First-principles data

In₂AgAsTe₂ [I4̄m2, no. 119]
functional: r²SCAN+rVV10
bulk modulus B_0: 49 GPa